Te2Se [P63/mmc, no. 194]
functional: r2SCAN+rVV10
C11: 71.4 GPa
C12: 41.1 GPa
C13: 54.0 GPa
C33: 115 GPa
C44: 49.9 GPa

Zn8Cu4Zr [I4/mmm, no. 139]
functional: r2SCAN
interband ε_2 at 0.5 eV: 151
interband ε_2 at 0.75 eV: 73
interband ε_2 at 1 eV: 41
interband ε_2 at 1.25 eV: 34
interband ε_2 at 1.5 eV: 25
interband ε_2 at 2 eV: 14

Ga5PtMg [P4/mmm, no. 123]
functional: r2SCAN
reflectance dip wavelength: 550 nm
R_min at the reflectivity dip: 69 %

SnGa2Te4 [Cccm, no. 66]
functional: r2SCAN+rVV10 shifted to the HSE06 gap
static index of refraction (electronic only): 3.70
optical dielectric constant: 13.7
n at 589 nm: 4.66
birefringence Δn at long wavelengths: 0.067
birefringence at 589 nm: 1.010
threshold energy for direct absorption of 1 per micrometer: 1.27 eV

URb4S5 [I4, no. 79]
functional: r2SCAN+rVV10
average Bader volume of Rb: 28.7 Å³
average Bader volume of U: 19.6 Å³
average Bader volume of S: 36.6 Å³

Zn4PdRh3 [I4/mmm, no. 139]
functional: r2SCAN
interband ε_2 at 3 eV: 11
interband ε_2 at 5 eV: 5.0

GaCuPtIr [F-43m, no. 216]
functional: r2SCAN
4s orbital population per Ga atom (occupied states): 1.2
gallium 4s band centre (filled states only, Fermi level at zero): -7.81 eV
4p orbital population per Ga atom (occupied states): 2.4
gallium 4p band centre (filled states only, Fermi level at zero): -4.72 eV

Ni3Hf3Sb4 [I-43d, no. 220]
functional: r2SCAN
magnitude of C_Q(Ni): 7.22 MHz
highest NQR transition frequency for Ni: 3.61 MHz
EFG V_zz (Sb): -10.7 ×10²¹ V/m²
Sb quadrupolar asymmetry parameter η_Q: 0.00
magnitude of C_Q(Sb): 140 MHz
highest NQR transition frequency for Sb: 42.1 MHz

Zr5TaN6 [C2/m]
functional: r2SCAN
unscreened Drude plasma energy: 8.09 eV
minimum Drude plasma frequency over polarization directions: 7.99 eV
first (lowest) plasmon energy: 3.52 eV
energy width of the transparent range above the plasmon: 0.00 eV
localized surface plasmon resonance quality factor −ε_1/ε_2 at 633 nm: 7.7
solar absorptivity of the opaque material: 10 %

IrCoZrSc [F-43m, no. 216]
functional: r2SCAN+SOC
spin magnetization: 0.18 T

Ni2CuF6 [P42/mnm, no. 136]
functional: r2SCAN+U
mean Bader charge on copper atoms: 1.47 e
mean Bader charge on nickel atoms: 1.51 e
mean Bader charge on fluorine atoms: -0.75 e

C8H20N22O6 [P-1, no. 2]
functional: r2SCAN+rVV10
average Bader volume of C: 6.3 Å³
average Bader volume of H: 3.4 Å³
average Bader volume of O: 15.4 Å³
average Bader volume of N: 12.5 Å³